| crystal | system | method | remark | result |
|---|---|---|---|---|
| hydroxylated monoclinic HfO2(-111), with 2.3 terminal OH and 2.3 bridging OH per nm² | surface O atom (bonded to 2 Hf, and to Hf of the adsorbate; accepting an H bond from O; 0.6 Å below the adsorbate-free surface's top heavy atom) beside intact adsorbed HfBr4, coverage 0.76 per nm² | r²SCAN ΔSCF on r²SCAN+rVV10 geometries | its lab check passed, but had no case like this; at best metastable, as a reacted form is lower; a bond of the surface opens | O 1s binding energy (referenced to the vacuum level of the adsorbate-free surface, calibrated to one measured line) 535.58 eV; O 1s BE shift from the substrate signal 0.38 eV; initial-state O 1s chemical shift referenced to the substrate signal 0.35 eV; relaxation contribution to the O 1s chemical shift with respect to the substrate peak 0.03 eV |
| low-cristobalite SiO$_{2}$ (101) facet terminated by single silanols at 4.9/nm² | surface O atom (bonded to H and Si, and to P of the adsorbate; donating an H bond to O; level with the adsorbate-free surface's top heavy atom) beside intact adsorbed PF5, coverage 0.61 × 10¹⁴ cm⁻² | PBEsol ΔSCF on r²SCAN+rVV10 geometries | its lab check passed, but had no case like this; at best metastable, as a reacted form is lower | O 1s binding energy (referenced to the vacuum level of the adsorbate-free surface, calibrated to one measured line) 539.75 eV; O 1s BE shift from the substrate signal 1.81 eV |
| surface-hydroxylated m-ZrO$_{2}$($\bar{1}$11) (4.5 OH_br/nm²) | surface O atom (bonded to 3 Zr; 2.8 Å below the surface's top heavy atom; one of 3 alike) | r²SCAN ΔSCF on r²SCAN+rVV10 geometries | its lab check passed, but had no case like this | O 1s BE (vs. E$_{vac}$, one-point calibration to experiment) 534.17 eV; O 1s BE shift from the substrate signal -0.49 eV; initial-state O 1s chemical shift referenced to the substrate signal -0.40 eV; relaxation contribution to the O 1s chemical shift with respect to the substrate peak -0.09 eV |
| amorphous Al$_{2}$O$_{3}$ capacitor with Mo(110) electrodes and 6.2 excess O atoms per nm² | O atom (bonded to 1 Al at 1.83 Å and 4 Mo at 2.21 to 2.54 Å; 1.2 Å outside the electrode's outer plane) in a stack | PBEsol ΔSCF on r²SCAN geometries | atoms' shifts narrowly missed their lab check; one small model of the interface; the stack has a lower, rebuilt form; the oxide's binding energies are probably too high | O 1s CEBE (zero at E$_{F}$, scale calibrated to one measured line) 531.12 eV |
| clean α-Al$_{2}$O$_{3}$(0001) | surface O atom (bonded to 4 Al; level with the adsorbate-free surface's top heavy atom) beside reacted NF3 (split into NO (with O from the slab, with no bond to the surface) and 3 × F (on Al)), coverage 0.73 × 10¹⁴ cm⁻² | HSE06 ΔSCF on r²SCAN+rVV10 geometries | its lab check passed, but had no case like this; other products may be lower | O 1s binding energy (referenced to the vacuum level of the adsorbate-free surface, calibrated to one measured line) 536.63 eV; O 1s BE shift from the substrate signal 1.39 eV |
| bare GaAs(110) | O atom (bonded to H and C, and to Ga of the surface) of intact adsorbed MeOH, coverage 0.74 per nm² | PBEsol ΔSCF on r²SCAN+rVV10 geometries | its lab check passed, but had no case like this | O 1s binding energy (referenced to the vacuum level of the adsorbate-free surface, calibrated to one measured line) 538.52 eV |
| a-HfO$_{2}$ with W(110) top and bottom electrodes | O atom (bonded to 1 W at 1.98 Å and 3 Hf at 2.16 to 2.55 Å; 2.2 Å into the amorphous HfO2 from the electrode's outer plane) in a stack | PBEsol ΔSCF on r²SCAN geometries | atoms' shifts narrowly missed their lab check; one small model of the interface; the stack has a lower, rebuilt form; the oxide's binding energies are probably too high | O 1s CEBE (zero at E$_{F}$, scale calibrated to one measured line) 530.84 eV |
| clean Cu(111) surface | O atom (in CH3O; bonded to C, and to 3 Cu of the surface) of reacted Ge(OMe)4 (split into C3H9GeO3 (on Cu) and CH3O (on Cu)), coverage 1.14 × 10¹⁴ cm⁻² | RPBE ΔSCF on r²SCAN+rVV10 geometries | its lab check passed, but had no case like this; other products may be lower | oxygen 1s electron binding energy below the Fermi level after calibration against a single experimental peak 530.96 eV |
| pristine am-InGaZnO$_{4}$ surface | surface O atom (bonded to Ga and In, and to In of the adsorbate; 0.8 Å below the adsorbate-free surface's top heavy atom) beside reacted (3-dimethylaminopropyl)dimethylindium (split into C6H15InN (on O) and CH3 (on In)), coverage 0.86 × 10¹⁴ cm⁻² | HSE06 ΔSCF on r²SCAN+rVV10 geometries | its lab check passed, but had no case like this; one small patch, and a learned potential made the glass; other products may be lower | O 1s binding energy (referenced to the vacuum level of the adsorbate-free surface, calibrated to one measured line) 536.06 eV; O 1s BE shift from the substrate signal 0.01 eV |
| Si(100)-(2×1), with one OH and one H on each dimer, and every OH on the same side of the row | surface O atom (bonded to H, and to Si of the adsorbate; donating an H bond to O; 0.4 Å above the adsorbate-free surface's top heavy atom) beside reacted Si2H6 (split into SiH3 (on Si) and H4OSi (with OH from the slab, with no bond to the surface)), coverage 0.85 per nm² | HSE06 ΔSCF on r²SCAN+rVV10 geometries | its lab check passed, but had no case like this; other products may be lower | O 1s binding energy (referenced to the vacuum level of the adsorbate-free surface, calibrated to one measured line) 536.36 eV |
| Ir(111) with one fcc-bound O atom per four top-layer Ir atoms (2×2 periodicity) | surface O atom (bonded to Ir, and to C and Al of the adsorbate; 0.9 Å above the adsorbate-free surface's top heavy atom) beside reacted AlMe2Cl (split into CH3AlCl (on Ir and O) and CH3 (on O)), coverage 0.98 × 10¹⁴ cm⁻² | PBEsol ΔSCF on r²SCAN+rVV10 geometries | its lab check passed, but had no case like this; other products may be lower | oxygen 1s electron binding energy below the Fermi level after calibration against a single experimental peak 531.35 eV |
| Ru(0001) slab with an ordered (2×2) overlayer of O adatoms in threefold hcp positions (¼ monolayer) | surface O atom (bonded to 3 Ru, and to Al of the adsorbate; 0.1 Å above the adsorbate-free surface's top heavy atom) beside intact adsorbed Al(NMe2)3, coverage 0.99 × 10¹⁴ cm⁻² | RPBE ΔSCF on r²SCAN+rVV10 geometries | its lab check passed, but had no case like this | oxygen 1s electron binding energy below the Fermi level after calibration against a single experimental peak 530.86 eV |
| bare AlN(10-10) | O atom (in C2H3O2; bonded to C, and to Al of the surface; one of 2 alike) of reacted acetic acid (split into C2H3O2 (on Al) and H (on N)), coverage 1.08 per nm² | r²SCAN ΔSCF on r²SCAN+rVV10 geometries | its lab check passed, but had no case like this; other products may be lower | O 1s binding energy (referenced to the vacuum level of the adsorbate-free surface, calibrated to one measured line) 537.91 eV |
| Si$_{3}$N$_{4}$ (amorphous, 4.3 NH$_{2}$ + 4.3 NH per nm²) | O atom (in CH3O3S; bonded to S; one of 2 alike) of reacted MeSO3H (split into CH3O3S (on Si) and H (on N)), coverage 0.86 × 10¹⁴ cm⁻² | r²SCAN ΔSCF on r²SCAN+rVV10 geometries | its lab check passed, but had no case like this; one small patch, and a learned potential made the glass; the surface is metastable, as it has a lower form; other products may be lower | O 1s binding energy (referenced to the vacuum level of the adsorbate-free surface, calibrated to one measured line) 536.68 eV |
| clean Mo(110) surface | O atom (bonded to C, and to 2 Mo of the surface) of intact adsorbed HCOOH, coverage 0.89 × 10¹⁴ cm⁻² | PBEsol ΔSCF on r²SCAN+rVV10 geometries | - | oxygen 1s electron binding energy below the Fermi level after calibration against a single experimental peak 531.54 eV |